Relaxed structures from a DFT study of Ni on Ge's site at the Lomer edge dislocation in Ge (Fd-3m)

They can include metastable forms and reference structures, such as a clean host or a free molecule. Learned potentials proposed many of the starting structures, and made any amorphous part.

The defect in the dipole's cell (Ge559Ni, net moment 2 μB), relaxed in r2SCAN:
560
Lattice="19.962 -20.1924 -2.0262 19.9653 20.1924 1.9898 0 0 16.0607" pbc="T T T"
Ge 30.613 -4.657 -0.25
Ge 26.413 -4.941 -0.05
Ge 34.809 -4.945 -0.054
Ge 33.405 -0.596 -0.09
Ge 20.054 -18.036 -0.02
Ge 18.174 -16.55 -0.021
Ge 22.156 -16.591 -0.023
Ge 20.501 -12.27 -0.023
Ge 24.509 -12.266 -0.026
Ge 16.599 -12.212 -0.019
Ge 12.662 -12.091 -0.015
Ge 10.646 -10.771 -0.01
Ge 14.671 -10.77 -0.016
Ge 18.571 -10.792 -0.02
Ge 22.507 -10.815 -0.026
Ge 26.572 -10.836 -0.029
Ge 8.64 -6.78 -0.006
Ge 12.638 -6.78 -0.012
Ge 16.519 -6.612 -0.017
Ge 20.4 -6.485 -0.024
Ge 24.44 -6.435 -0.029
Ge 28.602 -6.257 -0.043
Ge 32.621 -6.26 -0.042
Ge 10.64 -5.484 -0.008
Ge 6.774 -5.274 -0.006
Ge 14.508 -5.272 -0.011
Ge 18.359 -5.055 -0.02
Ge 22.342 -5.025 -0.027
Ge 9.392 -1.318 -0.009
Ge 11.885 -1.318 -0.007
Ge 5.636 -0.825 -0.003
Ge 15.641 -0.824 -0.015
Ge 1.607 -0.746 -0.001
Ge 19.678 -0.744 -0.02
Ge 23.726 -0.686 -0.027
Ge 37.496 -0.687 -0.04
Ge 30.615 -3.255 1.902
Ge 19.681 -19.444 1.987
Ge 22.342 -15.157 1.985
Ge 18.366 -15.133 1.986
Ge 20.402 -13.697 1.985
Ge 24.429 -13.734 1.982
Ge 16.527 -13.584 1.989
Ge 10.64 -9.434 1.998
Ge 14.666 -9.43 1.991
Ge 18.571 -9.397 1.988
Ge 22.511 -9.362 1.981
Ge 26.583 -9.328 1.976
Ge 30.609 -9.315 1.974
Ge 8.626 -8.113 2.002
Ge 12.66 -8.112 1.996
Ge 16.596 -7.983 1.992
Ge 20.499 -7.914 1.984
Ge 24.51 -7.907 1.977
Ge 28.588 -7.798 1.956
Ge 10.639 -4.181 1.999
Ge 6.863 -3.911 2.002
Ge 14.414 -3.91 1.995
Ge 18.167 -3.637 1.985
Ge 22.16 -3.59 1.98
Ge 26.287 -3.485 1.966
Ge 34.938 -3.49 1.963
Ge 8.865 -2.607 1.998
Ge 12.412 -2.607 2.001
Ge 5.186 -2.223 2.004
Ge 16.093 -2.22 1.993
Ge 20.052 -2.152 1.989
Ge 24.085 -2.105 1.98
Ge 37.138 -2.108 1.966
Ge 28.26 -1.957 1.958
Ge 32.967 -1.959 1.954
Ge 8.275 1.971 2.002
Ge 13.007 1.97 1.996
Ge 4.11 2.112 2.005
Ge 17.175 2.11 1.993
Ge 21.2 2.153 1.988
Ge 25.155 2.213 1.978
Ge 36.072 2.216 1.966
Ge 28.841 2.589 1.961
Ge 32.389 2.589 1.965
Ge 10.639 3.245 1.998
Ge 6.305 3.498 2.001
Ge 14.978 3.495 1.997
Ge 19.096 3.597 1.996
Ge 23.087 3.637 1.992
Ge 26.841 3.898 1.981
Ge 34.389 3.899 1.973
Ge 30.616 4.164 1.972
Ge 8.624 7.839 1.998
Ge 12.666 7.838 1.997
Ge 16.744 7.922 1.996
Ge 20.752 7.917 1.992
Ge 24.654 7.976 1.986
Ge 28.591 8.1 1.981
Ge 10.645 9.354 1.992
Ge 14.68 9.353 1.995
Ge 18.745 9.371 1.994
Ge 22.683 9.395 1.989
Ge 26.586 9.419 1.987
Ge 24.728 13.577 1.987
Ge 20.852 13.701 1.992
Ge 16.818 13.751 1.994
Ge 22.892 15.131 1.989
Ge 18.914 15.161 1.989
Ge 20.051 -18.038 3.996
Ge 22.154 -16.591 3.992
Ge 18.173 -16.55 3.994
Ge 20.501 -12.27 3.993
Ge 24.51 -12.265 3.989
Ge 16.599 -12.213 3.997
Ge 12.66 -12.094 4.001
Ge 10.646 -10.772 4.006
Ge 14.669 -10.772 3.999
Ge 18.571 -10.792 3.996
Ge 22.507 -10.814 3.99
Ge 26.574 -10.834 3.985
Ge 8.64 -6.78 4.009
Ge 12.638 -6.779 4.003
Ge 16.521 -6.611 3.998
Ge 20.402 -6.485 3.99
Ge 24.439 -6.441 3.986
Ge 28.568 -6.298 3.978
Ge 32.655 -6.301 3.977
Ge 10.64 -5.484 4.007
Ge 6.773 -5.274 4.009
Ge 14.509 -5.272 4.004
Ge 18.361 -5.055 3.995
Ge 22.345 -5.025 3.989
Ge 26.41 -4.942 3.98
Ge 34.811 -4.946 3.976
Ge 30.611 -4.758 3.956
Ge 9.392 -1.318 4.006
Ge 11.885 -1.318 4.008
Ge 5.634 -0.826 4.012
Ge 15.643 -0.824 3.999
Ge 1.603 -0.747 4.013
Ge 19.681 -0.745 3.995
Ge 23.731 -0.691 3.988
Ge 37.491 -0.693 3.976
Ge 27.839 -0.557 3.976
Ge 33.39 -0.558 3.972
Ge 7.862 0.553 4.009
Ge 13.416 0.553 4.004
Ge 3.759 0.693 4.012
Ge 17.524 0.692 4.001
Ge 21.575 0.747 3.998
Ge 25.615 0.825 3.991
Ge 35.615 0.826 3.978
Ge 29.368 1.316 3.981
Ge 31.863 1.315 3.984
Ge 10.643 4.782 4.006
Ge 6.44 4.962 4.008
Ge 14.847 4.959 4.004
Ge 18.909 5.031 4.002
Ge 22.889 5.053 3.997
Ge 26.743 5.261 3.986
Ge 34.481 5.264 3.98
Ge 30.613 5.469 3.98
Ge 8.593 6.318 4.005
Ge 12.691 6.316 4.003
Ge 16.82 6.454 4.004
Ge 20.853 6.489 4.001
Ge 24.733 6.604 3.994
Ge 28.616 6.767 3.989
Ge 32.613 6.768 3.982
Ge 18.743 10.824 4.002
Ge 22.682 10.789 3.997
Ge 26.583 10.76 3.994
Ge 14.674 10.86 4.001
Ge 24.656 12.205 3.995
Ge 16.746 12.279 3.998
Ge 20.755 12.272 3.998
Ge 12.669 12.391 3.982
Ge 23.078 16.55 3.997
Ge 19.094 16.597 3.997
Ge 21.201 18.037 3.995
Ge 19.68 -19.444 6.003
Ge 22.342 -15.157 6
Ge 18.365 -15.134 6.003
Ge 20.401 -13.697 6
Ge 24.429 -13.733 5.997
Ge 16.526 -13.584 6.006
Ge 10.641 -9.434 6.013
Ge 14.666 -9.429 6.005
Ge 18.572 -9.397 6.003
Ge 22.512 -9.362 5.997
Ge 26.58 -9.332 5.995
Ge 30.609 -9.323 5.994
Ge 8.626 -8.113 6.017
Ge 12.66 -8.112 6.011
Ge 16.597 -7.983 6.006
Ge 20.499 -7.913 6
Ge 24.51 -7.907 5.996
Ge 28.587 -7.809 5.995
Ge 10.639 -4.181 6.014
Ge 6.862 -3.911 6.017
Ge 14.415 -3.91 6.01
Ge 18.168 -3.638 6.001
Ge 22.161 -3.592 5.997
Ge 26.281 -3.489 5.995
Ge 34.944 -3.493 5.991
Ge 30.615 -3.242 5.994
Ge 8.865 -2.607 6.013
Ge 12.412 -2.607 6.016
Ge 5.186 -2.223 6.019
Ge 16.094 -2.221 6.008
Ge 20.053 -2.152 6.005
Ge 24.082 -2.104 6.001
Ge 37.14 -2.107 5.987
Ge 28.251 -1.96 5.996
Ge 32.976 -1.961 5.992
Ge 8.274 1.97 6.017
Ge 13.007 1.97 6.011
Ge 4.108 2.111 6.02
Ge 17.176 2.11 6.008
Ge 21.202 2.152 6.004
Ge 25.158 2.216 6
Ge 36.068 2.219 5.987
Ge 28.842 2.6 5.99
Ge 32.388 2.601 5.995
Ge 10.639 3.244 6.013
Ge 6.304 3.498 6.015
Ge 14.978 3.495 6.012
Ge 19.097 3.597 6.011
Ge 23.087 3.638 6.007
Ge 26.841 3.904 5.998
Ge 34.39 3.906 5.99
Ge 30.616 4.176 5.994
Ge 8.624 7.838 6.013
Ge 12.666 7.836 6.011
Ge 16.743 7.922 6.011
Ge 20.752 7.917 6.008
Ge 24.655 7.975 6.002
Ge 28.593 8.097 5.997
Ge 10.645 9.352 6.008
Ge 14.678 9.354 6.009
Ge 18.745 9.371 6.009
Ge 22.683 9.394 6.004
Ge 26.587 9.417 6.002
Ge 24.726 13.577 6.002
Ge 16.819 13.745 6.008
Ge 20.85 13.7 6.007
Ge 22.89 15.131 6.004
Ge 18.911 15.162 6.004
Ge 20.053 -18.037 8.011
Ge 18.173 -16.55 8.009
Ge 22.155 -16.591 8.006
Ge 20.501 -12.27 8.008
Ge 24.509 -12.266 8.005
Ge 16.599 -12.212 8.013
Ge 12.662 -12.091 8.017
Ge 10.646 -10.771 8.022
Ge 14.671 -10.77 8.014
Ge 18.571 -10.792 8.011
Ge 22.507 -10.815 8.005
Ge 26.573 -10.835 8.006
Ge 8.64 -6.78 8.024
Ge 12.638 -6.779 8.018
Ge 16.521 -6.611 8.013
Ge 20.402 -6.485 8.006
Ge 24.439 -6.442 8.005
Ge 28.568 -6.298 8.011
Ge 32.655 -6.301 8.01
Ge 10.639 -5.484 8.022
Ge 6.773 -5.274 8.024
Ge 14.509 -5.272 8.019
Ge 18.361 -5.055 8.011
Ge 22.346 -5.025 8.008
Ge 26.41 -4.943 8.011
Ge 34.811 -4.946 8.007
Ge 30.612 -4.758 8.031
Ge 9.392 -1.318 8.021
Ge 11.885 -1.318 8.024
Ge 5.633 -0.826 8.027
Ge 15.643 -0.824 8.015
Ge 1.603 -0.748 8.029
Ge 19.681 -0.745 8.011
Ge 23.731 -0.691 8.01
Ge 37.491 -0.693 7.998
Ge 27.839 -0.558 8.014
Ge 33.39 -0.558 8.01
Ge 7.862 0.553 8.024
Ge 13.416 0.553 8.019
Ge 3.759 0.693 8.027
Ge 17.524 0.692 8.016
Ge 21.575 0.747 8.014
Ge 25.615 0.825 8.011
Ge 35.615 0.826 7.997
Ge 29.368 1.316 8.002
Ge 31.863 1.315 8.005
Ge 10.643 4.782 8.021
Ge 6.44 4.962 8.023
Ge 14.846 4.959 8.019
Ge 18.908 5.031 8.017
Ge 22.888 5.053 8.013
Ge 26.743 5.261 8.008
Ge 34.481 5.264 8.001
Ge 30.613 5.469 8.007
Ge 8.594 6.318 8.021
Ge 12.691 6.316 8.02
Ge 16.82 6.454 8.019
Ge 20.852 6.489 8.016
Ge 24.732 6.604 8.011
Ge 28.616 6.767 8.008
Ge 32.612 6.768 8.001
Ge 18.743 10.823 8.017
Ge 22.681 10.79 8.012
Ge 26.582 10.76 8.008
Ge 14.676 10.856 8.019
Ge 24.655 12.205 8.009
Ge 16.745 12.28 8.017
Ge 20.754 12.272 8.014
Ge 12.668 12.382 8.02
Ge 23.077 16.549 8.013
Ge 19.094 16.594 8.015
Ge 21.2 18.037 8.011
Ge 19.683 -19.444 10.018
Ge 22.342 -15.157 10.015
Ge 18.366 -15.134 10.018
Ge 20.401 -13.697 10.015
Ge 24.428 -13.734 10.012
Ge 16.526 -13.585 10.021
Ge 10.64 -9.433 10.028
Ge 14.666 -9.429 10.021
Ge 18.571 -9.397 10.018
Ge 22.511 -9.362 10.012
Ge 26.582 -9.329 10.014
Ge 30.609 -9.315 10.015
Ge 8.625 -8.113 10.032
Ge 12.66 -8.111 10.026
Ge 16.597 -7.983 10.022
Ge 20.498 -7.914 10.015
Ge 24.509 -7.908 10.016
Ge 28.587 -7.799 10.033
Ge 10.639 -4.181 10.029
Ge 6.863 -3.911 10.032
Ge 14.414 -3.91 10.025
Ge 18.167 -3.637 10.016
Ge 22.16 -3.59 10.015
Ge 26.288 -3.486 10.023
Ge 34.938 -3.49 10.021
Ge 8.865 -2.607 10.028
Ge 12.412 -2.607 10.031
Ge 5.186 -2.223 10.035
Ge 16.093 -2.22 10.024
Ge 20.052 -2.152 10.021
Ge 24.085 -2.105 10.021
Ge 37.138 -2.108 10.007
Ge 28.26 -1.957 10.034
Ge 32.967 -1.959 10.029
Ge 8.274 1.97 10.031
Ge 13.006 1.97 10.026
Ge 4.109 2.111 10.035
Ge 17.175 2.11 10.023
Ge 21.199 2.153 10.02
Ge 25.154 2.213 10.021
Ge 36.071 2.215 10.009
Ge 28.841 2.588 10.02
Ge 32.389 2.589 10.025
Ge 10.639 3.245 10.028
Ge 6.304 3.498 10.031
Ge 14.978 3.495 10.027
Ge 19.096 3.597 10.025
Ge 23.086 3.637 10.022
Ge 26.841 3.898 10.016
Ge 34.389 3.899 10.008
Ge 30.616 4.164 10.017
Ge 8.623 7.838 10.03
Ge 12.666 7.836 10.029
Ge 16.743 7.922 10.026
Ge 20.752 7.916 10.023
Ge 24.654 7.975 10.017
Ge 28.591 8.1 10.013
Ge 10.644 9.352 10.033
Ge 14.677 9.354 10.03
Ge 18.744 9.371 10.025
Ge 22.682 9.394 10.019
Ge 26.585 9.419 10.017
Ge 24.726 13.577 10.017
Ge 16.819 13.745 10.027
Ge 20.85 13.7 10.023
Ge 22.89 15.131 10.02
Ge 18.911 15.162 10.024
Ge 30.616 -3.256 10.086
Ge 20.053 -18.037 12.026
Ge 18.173 -16.551 12.025
Ge 22.156 -16.591 12.022
Ge 20.501 -12.27 12.023
Ge 24.509 -12.266 12.019
Ge 16.599 -12.212 12.028
Ge 12.662 -12.091 12.031
Ge 10.646 -10.771 12.036
Ge 14.671 -10.77 12.029
Ge 18.571 -10.792 12.026
Ge 22.507 -10.815 12.021
Ge 26.572 -10.836 12.02
Ge 8.64 -6.78 12.039
Ge 12.638 -6.779 12.033
Ge 16.519 -6.611 12.028
Ge 20.4 -6.484 12.021
Ge 24.44 -6.436 12.019
Ge 28.603 -6.258 12.031
Ge 32.621 -6.26 12.03
Ge 10.639 -5.484 12.037
Ge 6.774 -5.274 12.04
Ge 14.508 -5.272 12.034
Ge 18.359 -5.055 12.026
Ge 22.342 -5.025 12.024
Ge 26.412 -4.942 12.041
Ge 34.809 -4.945 12.037
Ge 9.392 -1.318 12.036
Ge 11.885 -1.318 12.039
Ge 5.636 -0.825 12.042
Ge 15.641 -0.824 12.03
Ge 1.607 -0.746 12.044
Ge 19.677 -0.744 12.026
Ge 23.725 -0.685 12.025
Ge 37.496 -0.688 12.014
Ge 7.863 0.553 12.04
Ge 13.415 0.553 12.034
Ge 3.761 0.693 12.042
Ge 17.522 0.692 12.031
Ge 21.572 0.746 12.028
Ge 25.62 0.819 12.026
Ge 35.609 0.818 12.013
Ge 29.363 1.282 12.022
Ge 31.868 1.28 12.025
Ge 10.643 4.781 12.036
Ge 6.44 4.962 12.038
Ge 14.846 4.959 12.034
Ge 18.908 5.031 12.032
Ge 22.888 5.052 12.028
Ge 26.742 5.26 12.022
Ge 34.481 5.262 12.015
Ge 30.613 5.473 12.019
Ge 8.593 6.318 12.038
Ge 12.691 6.316 12.036
Ge 16.82 6.454 12.034
Ge 20.852 6.489 12.031
Ge 24.732 6.603 12.026
Ge 28.614 6.767 12.022
Ge 32.614 6.769 12.014
Ge 18.743 10.824 12.033
Ge 22.681 10.79 12.027
Ge 26.582 10.761 12.024
Ge 14.673 10.86 12.038
Ge 24.655 12.205 12.025
Ge 16.745 12.28 12.037
Ge 20.754 12.272 12.03
Ge 23.078 16.55 12.028
Ge 19.094 16.597 12.033
Ge 21.201 18.037 12.027
Ge 27.822 -0.594 12.076
Ge 33.403 -0.597 12.074
Ge 12.668 12.391 12.058
Ge 30.613 -4.657 12.237
Ge 19.684 -19.444 14.034
Ge 22.343 -15.157 14.03
Ge 18.366 -15.134 14.032
Ge 20.402 -13.698 14.03
Ge 24.429 -13.734 14.027
Ge 16.526 -13.585 14.035
Ge 10.64 -9.433 14.043
Ge 14.666 -9.429 14.036
Ge 18.571 -9.397 14.033
Ge 22.511 -9.361 14.027
Ge 26.581 -9.331 14.026
Ge 30.609 -9.307 14.025
Ge 8.625 -8.113 14.047
Ge 12.66 -8.111 14.042
Ge 16.597 -7.983 14.037
Ge 20.498 -7.913 14.03
Ge 24.509 -7.907 14.026
Ge 28.578 -7.798 14.024
Ge 10.639 -4.181 14.044
Ge 6.865 -3.911 14.047
Ge 14.412 -3.91 14.041
Ge 18.16 -3.637 14.031
Ge 22.144 -3.587 14.027
Ge 26.268 -3.441 14.024
Ge 34.957 -3.445 14.023
Ni 30.613 -3.094 14.024
Ge 8.867 -2.607 14.044
Ge 12.411 -2.607 14.047
Ge 5.191 -2.223 14.05
Ge 16.089 -2.22 14.039
Ge 20.042 -2.152 14.035
Ge 24.064 -2.109 14.03
Ge 28.342 -2.078 14.025
Ge 32.884 -2.083 14.024
Ge 37.159 -2.112 14.018
Ge 8.275 1.971 14.047
Ge 13.006 1.97 14.042
Ge 4.11 2.112 14.05
Ge 17.175 2.11 14.038
Ge 21.2 2.153 14.034
Ge 25.153 2.212 14.031
Ge 36.073 2.215 14.018
Ge 28.845 2.59 14.021
Ge 32.385 2.59 14.025
Ge 10.639 3.244 14.044
Ge 6.305 3.498 14.046
Ge 14.978 3.495 14.043
Ge 19.096 3.596 14.041
Ge 23.087 3.637 14.037
Ge 26.842 3.895 14.029
Ge 34.388 3.896 14.02
Ge 30.616 4.168 14.024
Ge 8.624 7.839 14.045
Ge 12.666 7.837 14.043
Ge 16.743 7.921 14.041
Ge 20.752 7.916 14.038
Ge 24.654 7.975 14.032
Ge 28.591 8.1 14.028
Ge 10.645 9.354 14.049
Ge 14.679 9.353 14.044
Ge 18.745 9.371 14.041
Ge 22.683 9.395 14.034
Ge 26.585 9.419 14.032
Ge 24.727 13.578 14.032
Ge 20.852 13.701 14.037
Ge 16.818 13.751 14.042
Ge 22.892 15.132 14.036
Ge 18.914 15.162 14.04
Ge 27.823 -0.594 15.974
Ge 13.415 0.553 16.05
Ge 17.522 0.692 16.047
Ge 21.572 0.747 16.044
Ge 25.621 0.818 16.037
Ge 35.609 0.82 16.023
Ge 29.364 1.282 16.022
Ge 31.868 1.281 16.025
Ge 14.846 4.959 16.05
Ge 18.908 5.031 16.047
Ge 22.888 5.053 16.043
Ge 26.742 5.26 16.033
Ge 34.482 5.263 16.026
Ge 30.613 5.473 16.029
Ge 16.82 6.454 16.05
Ge 20.852 6.489 16.047
Ge 24.732 6.603 16.04
Ge 28.614 6.767 16.036
Ge 32.614 6.769 16.029
Ge 18.743 10.825 16.048
Ge 22.681 10.79 16.042
Ge 26.582 10.761 16.039
Ge 14.675 10.858 16.05
Ge 24.655 12.206 16.04
Ge 16.746 12.28 16.048
Ge 20.755 12.273 16.044
Ge 19.11 16.599 16.046
Ge 23.085 16.55 16.043
Ge 21.211 18.037 16.041
Ge 7.863 0.553 16.055
Ge 3.762 0.693 16.058
Ge 10.643 4.782 16.051
Ge 6.44 4.962 16.053
Ge 8.593 6.318 16.052
Ge 12.692 6.316 16.05
Ge 12.678 12.393 16.051
